DFT results

Formula; Space group; Case; Method; Remark; Result
(001)-oriented Sc5Co2 surface; C2/c, No. 15; 15.8 Å film; DFT-PBEsol; -; DOS near E_F (about ±0.2 eV) 1.107 states/eV per atom
(110)-oriented InSnBi surface; F-43m, No. 216; 5.2 Å film; DFT-r2SCAN; -; DOS near E_F (about ±0.2 eV) 0.315 states/eV per atom
(11-20)-oriented Pt2CuZn surface; R-3m, No. 166; 4.1 Å film; r2SCAN+SOC; -; DOS near E_F (about ±0.2 eV) 0.729 states/eV per atom
(010)-oriented Mg2Pt3Pd8 surface; P-1, No. 2; 17.7 Å film; DFT-PBEsol; -; DOS near E_F (about ±0.2 eV) 1.268 states/eV per atom
Ti2RuNiGe2; Pmn21; (100) surface, 5.7 Å film; DFT-PBEsol; doubtful: the cells may differ in a second way, such as a distortion that only some of them made, so their differences needn't come from the stated change; DOS near E_F (about ±0.2 eV) 0.644 states/eV per atom
ordered Hf0.5Zr0.5STe; C2/m, No. 12; two-dimensional crystal, 1 layer; DFT (LDA); -; DOS near E_F (about ±0.2 eV) 0.146 states/eV per atom
BaFeSi3; -; (100) thin film, about 8 Å thick (on the ordered crystal's own axes), with Co for the outermost Fe; DFT-r2SCAN; -; DOS near E_F (about ±0.2 eV) 0.676 states/eV per atom
(0001)-oriented Pd3Te2 surface; R32, No. 155; 5.3 Å film; DFT-r2SCAN; -; DOS near E_F (about ±0.2 eV) 0.737 states/eV per atom
(010)-oriented PtNiZn3 surface; C2/c, No. 15; 13.6 Å film; DFT-HSE06; -; DOS near E_F (about ±0.2 eV) 0.236 states/eV per atom
FeRh2Ge; -; (100) thin film, about 8 Å thick (on the ordered crystal's own axes), with Co for the outermost Fe; HSE12; -; "DOS near E_F (about ±0.2 eV) 0.268 states/eV per atom; degree of spin polarisation around E_F -17.40 %; maximum spin magnetic moment on a single atom 3.667 μ_B"
VSe2 (vanadium diselenide); P63/mmc, No. 194; two-dimensional crystal, 4 layers; rVV10; -; "DOS near E_F (about ±0.2 eV) 0.441 states/eV per atom; degree of spin polarisation around E_F -28.00 %; maximum spin magnetic moment on a single atom 0.949 μ_B"
ScGe (scandium monogermanide); -; (001) thin film, about 10 Å thick, with Y for the outermost Sc; DFT-r2SCAN; -; DOS near E_F (about ±0.2 eV) 0.709 states/eV per atom
SrNi2Ga2; -; (001) film, about 9 Å thick (on the ordered crystal's own axes); DFT-PBEsol; -; DOS near E_F (about ±0.2 eV) 0.660 states/eV per atom
(100)-oriented YFeB surface; P4/nmm, No. 129; 12.3 Å film; DFT-HSE06; -; "DOS near E_F (about ±0.2 eV) 0.380 states/eV per atom; degree of spin polarisation around E_F 12.25 %; maximum spin magnetic moment on a single atom 2.529 μ_B"
(100)-oriented NbVB surface; I4/mmm, No. 139; 6.6 Å film; optB88-vdW; -; DOS near E_F (about ±0.2 eV) 0.862 states/eV per atom
(11-20)-oriented WTi2SiC4 surface; P3m1, No. 156; 8.1 Å film; DFT-r2SCAN; -; DOS near E_F (about ±0.2 eV) 0.388 states/eV per atom
Ca3Zn4; Immm; (010) surface, 4.4 Å film; DFT-HSE06; -; DOS near E_F (about ±0.2 eV) 0.594 states/eV per atom
CaYCu2Ge2; P-3m1; -; WC; -; DOS near E_F (about ±0.2 eV) 0.511 states/eV per atom
Sr2NiO3Cl; -; (100) thin film, about 8 Å thick; DFT (LDA); -; "DOS near E_F (about ±0.2 eV) 0.370 states/eV per atom; degree of spin polarisation around E_F 13.01 %; maximum spin magnetic moment on a single atom 0.705 μ_B"
Pd2AuIn2; -; (100) thin film, about 11 Å thick (on the ordered crystal's own axes), with Sb for the outermost In; DFT-PBEsol; -; DOS near E_F (about ±0.2 eV) 0.415 states/eV per atom
Y6PdBi2; P-62m, No. 189; -; HSE12s; -; DOS near E_F (about ±0.2 eV) 1.138 states/eV per atom
Au3Ag; P-6m2, No. 187; -; MS0; -; "DOS near E_F (about ±0.2 eV) 0.301 states/eV per atom; mean magnitude of the group velocity on the Fermi surface 12.15 10⁵ m/s"
MoRh4; I4/m, No. 87; -; DFT-PBEsol; -; "DOS near E_F (about ±0.2 eV) 1.157 states/eV per atom; Voigt–Reuss–Hill shear modulus 157.1 GPa; Hill Young's modulus E_H 400.8 GPa; C11 483.4 GPa; C12 178.3 GPa; C13 227.5 GPa"
(11-20)-oriented Y4SnC2Bi surface; P-6m2, No. 187; 9.0 Å film; DFT-r2SCAN; -; DOS near E_F (about ±0.2 eV) 0.294 states/eV per atom